DFT results

[DFT (r2SCAN)] YIr2In (space group P6_3/mmc, No. 194), using the YNi2In cell parameters: mean nearest-neighbour (NN) spacing = 2.662 Å, mean distance d_avg of the 11 nearest atoms from the Ir site = 2.831 Å
[DFT (r2SCAN)] NaGaCl3Br (space group P1, No. 1): V/N = 30.0 Å³/atom
[DFT-LDA] Rb2CuCl3 (space group I4/mmm, No. 139): CBM effective mass = 0.43 m_e
[r2SCAN+D3(BJ)] In5Ga3Se8 (space group P3m1, No. 156), uniaxial strain ∥ [11-20]: +1%: V/N = 27.8 Å³/atom
[MACE-MPA-0 (machine-learned potential)] hcp copper, +4.5% biaxial strain parallel to (0001), zero out-of-plane strain: strain energy = 40.70 meV per atom, avg. in-plane stress (+ = tension) = 10.58 GPa
[SevenNet-0 (machine-learned potential)] Hf5Ta (space group P-62m, No. 189) (remark: doubtful: it relaxed to a cell whose proportions differ from the given one's by over 8%): V/N = 21.7 Å³/atom
[DFT (PBEsol)] Pd2Sn (space group Cmc2_1, No. 36): Debye temperature from elastic constants = 250.4 K
[G0W0+BSE] C8H4N2 (space group P2_1/c, No. 14), at 1.5 GPa: binding energy of the lowest zero-momentum exciton = 0.943 eV, EX (lowest bright state) = 4.486 eV, refractive index at 589 nm including excitonic effects = 1.848
[DFT (r2SCAN)] GaS (space group R-3m), +2.4% uniaxial strain along [11-20]: directionally averaged hole effective mass (harmonic mean) = 0.491 m_e
[r2SCAN+SOC] Ba2PtCu (space group R3m), -1.5% biaxial strain in the (0001) plane: calculated energy gap = 0.00 eV
[DFT (PBEsol)] Ba2LaTaO6 (space group P2_1/c, No. 14), +4.5% shear, axes [001] and [010]: strain energy = 3.418 meV per atom, shear stress τ = 1.577 GPa
[SCAN0] zinc-blende SiSn: calculated energy gap = 1.83 eV